Calculated properties

CrZnSF₅ (space group P1), Ga(Zn) defect (4-fold site), 1/4 substitution / r2SCAN meta-GGA / length of lattice vector a 6.169 Å / length of lattice vector b 6.838 Å / length of lattice vector c 7.071 Å / average nearest-neighbor distance at the 4-coordinate dopant site 1.902 Å / relative change in mean atomic volume -0.398 %
BaYCuNiO5 (space group P4mm), Fe substituting for Cu, 1 in 4 / r2SCAN+rVV10 / density of states within about 0.4 eV of the Fermi energy 0.192 states/eV per atom / near-EF spin polarization 72.17 % / total magnetic moment per cell 9 μ_B / maximum spin magnetic moment on a single atom 3.572 μ_B
Ca3SbBr3 (space group Pm-3m), Sn substituting for Sb, 1 in 4 / AM05 (remark: doubtful: the moment doesn't fit the electron count, so bands are partly filled on this k-mesh) / total magnetic moment per cell 0.778 μ_B / maximum spin magnetic moment on a single atom 0.337 μ_B
Rb₂NiH₄ (space group I4/mmm), (1 0 0) surface plane, 8.8 Å thick film / HSE06 hybrid DFT / theoretical bandgap 2.7 eV